DFT results

C2 Hf3 O1 [P-3m1] was studied in r2SCAN+D3(BJ)-ATM, where its DOS within ~0.2 eV of EF equals 0.248 states/eV per atom. Au4 Sb1 Sn1 [C2/m] was studied in LDA, where its DOS within ~0.2 eV of EF equals 0.417 states/eV per atom. Within OFR2, Ga1 Ir1 Sc1 Ti1 [P4mm] is found to have a DOS within ~0.2 eV of EF of 0.880 states/eV per atom and an average vF of 2.351 10⁵ m/s. Within GGA-PBEsol, Hg4 S3 Se1 [I4/mmm] is found to have a DOS within ~0.2 eV of EF of 0.455 states/eV per atom. Within PBEsol+SOC, Ge1 Ti3 [Pm-3n] is found to have a DOS within ~0.2 eV of EF of 1.533 states/eV per atom. Within r²SCAN, Ca2 Cr1 O4 [I4/mmm] is found to have a DOS within ~0.2 eV of EF of 0.341 states/eV per atom, a spin polarization near EF of 100 % and a maximum site-projected spin moment of 1.709 μB. Al2 Ni1 Pt1 [Cm] was studied in HSE06, where its DOS within ~0.2 eV of EF equals 0.163 states/eV per atom and its average vF equals 8.582 10⁵ m/s. Within optB88-vdW, orthorhombic nickel monosilicide [Pnma] (remark: doubtful) is found to have a DOS within ~0.2 eV of EF of 0.259 states/eV per atom. CuTiP2 [P4/nmm] was studied in r²SCAN (remark: doubtful: the average over energy may be far from the value at the Fermi level itself, and can even change the other way), where its DOS within ~0.2 eV of EF equals 0.336 states/eV per atom. Li1 Mo1 Ti1 Zr1 [F-43m] was studied in r²SCAN, where its DOS within ~0.2 eV of EF equals 0.683 states/eV per atom, its average vF equals 3.912 10⁵ m/s, its intraband plasma frequency ωp (isotropic average) equals 4.118 eV and its mean ρ0 × λ over crystal directions equals 11.85 10⁻¹⁶ Ω m². Rh3PtAl4 [Pmmm] was studied in r²SCAN, where its DOS within ~0.2 eV of EF equals 0.250 states/eV per atom. Within optB88-vdW, Cd5Cu [P-3m1] is found to have a DOS within ~0.2 eV of EF of 0.315 states/eV per atom.